## Ga5N2As3 (C2), neutral vacancy on the gallium sublattice (V_Ga) (site 3 of 3), 30-atom supercell, elemental reference states
DFT-r2SCAN results
defect formation energy: 3.6 eV

## intermetallic ZrIr4Sn6, thin (001)-oriented layer, around 10 Å in thickness, indices relative to the ordered structure's axes
mBEEF results
density of states within about 0.2 eV of the Fermi level: 0.481 states/eV per atom

## Sc3RhAu2 (P4/mmm)
DFT-PBEsol results
elastic constant C44: 49.55 GPa
Poisson's ratio (Hill average): 0.369
longitudinal speed of sound in a polycrystal: 4.254 km/s
transverse speed of sound in a polycrystal: 1.937 km/s
elastic Debye temperature: 248.0 K

## Al3PAsSb (C222)
DFT-PBEsol results
remark: doubtful
mean electronic relative permittivity: 10.13
long-wavelength refractive index (mean over directions): 3.183

## Cs2K4I5Br (Amm2)
MS-PBEl results
hole mass (harmonic mean over directions): 1.362 m_e

## titanium ruthenium silicide (TiRuSi) (Pnma), substitutional aluminum impurity at the silicon site (Al_Si), 1-in-8 replacement
DFT-HSE06 results
density of states within about 0.4 eV of the Fermi level: 0.239 states/eV per atom

## Y8GeSe3S3 (R-3m), neutral vacancy on the sulfur sublattice (V_S), 30-atom supercell
DFT-PBEsol results
density of states within about 0.4 eV of the Fermi level: 0.466 states/eV per atom

## strontium iridium cobalt oxide (SrIrCoO6) (P312)
PET-OMat-S (machine-learned potential) results
bulk modulus: 94 GPa